Calculated properties

| formula | case | theory | remark | result |
|---|---|---|---|---|
| H/Si(001)-(2×1) with ε∥ = −3.0% | neutral Ge atom on Si's site, periodic surface cell, 2.22 nm² | rev-vdW-DF2//r2SCAN+rVV10 | r2SCAN+rVV10 missed its lab check | E_seg, 9th → 1st (outermost) layer (negative if favorable) 0.06 eV; E(layer 2) − E(layer 9) -0.02 eV; energy change on moving the atom from the ninth to the third layer, between dimer rows -0.03 eV; E_seg(9→3), site below a dimer row, negative = favourable 0.01 eV; ΔE_seg (L9 → L4, trough site between dimer rows), <0 favourable -0.04 eV; ΔE_seg (L9 → L4, sub-dimer-row site), <0 favourable 0.03 eV |
| clean silicon (001) 2×1 surface under an equibiaxial in-plane strain of −1.5% | neutral Sn atom on Si's site, periodic surface cell, 2.29 nm² | RPBE//r2SCAN+rVV10 | r2SCAN+rVV10 missed its lab check | E_seg, 9th → 1st (outermost) layer (negative if favorable) -1.19 eV; E(layer 2) − E(layer 9) -0.36 eV; energy change on moving the atom from the ninth to the third layer, between dimer rows -0.33 eV; E_seg(9→3), site below a dimer row, negative = favourable -0.19 eV; ΔE_seg (L9 → L4, trough site between dimer rows), <0 favourable -0.25 eV; ΔE_seg (L9 → L4, sub-dimer-row site), <0 favourable 0.07 eV |
| clean Si(001)-2×1 | neutral In atom on Si's site, 2.36 nm² cell | RPBE//r2SCAN+rVV10 | r2SCAN+rVV10 missed its lab check; may include the trapping of the dopant's carrier | E_seg, 9th → 1st (outermost) layer (negative if favorable) -1.61 eV; E(layer 2) − E(layer 9) -0.94 eV; energy change on moving the atom from the ninth to the third layer, between dimer rows -0.49 eV; E_seg(9→3), site below a dimer row, negative = favourable -0.86 eV; ΔE_seg (L9 → L4, trough site between dimer rows), <0 favourable -0.31 eV; ΔE_seg (L9 → L6), <0 favourable -0.07 eV |
| H-covered Si(001)-2×1 | neutral N atom on Si's site, 2.36 nm² cell | r2SCAN+rVV10 | this method missed its lab check; includes a rearrangement of the surface | segregation energy from the ninth atomic layer to the top atomic layer (negative if favourable) -0.78 eV; segregation energy from the ninth atomic layer to the third atomic layer (between the dimer rows) (negative if favourable) 0.28 eV; segregation energy from the ninth atomic layer to the third atomic layer (under a dimer row) (negative if favourable) -0.60 eV; segregation energy from the ninth atomic layer to the fourth atomic layer (between the dimer rows) (negative if favourable) 0.19 eV; segregation energy from the ninth atomic layer to the fourth atomic layer (under a dimer row) (negative if favourable) -0.26 eV; segregation energy from the ninth atomic layer to the sixth atomic layer (negative if favourable) 0.02 eV |
| Br-covered Si(001)-2×1 | neutral As atom on Si's site, 2.36 nm² cell | r2SCAN+rVV10 | this method missed its lab check | E_seg, 9th → 1st (outermost) layer (negative if favorable) 0.53 eV; E(layer 2) − E(layer 9) -0.06 eV; energy change on moving the atom from the ninth to the third layer, between dimer rows 0.11 eV; E_seg(9→3), site below a dimer row, negative = favourable -0.07 eV; ΔE_seg (L9 → L4, trough site between dimer rows), <0 favourable 0.04 eV; ΔE_seg (L9 → L4, sub-dimer-row site), <0 favourable -0.04 eV |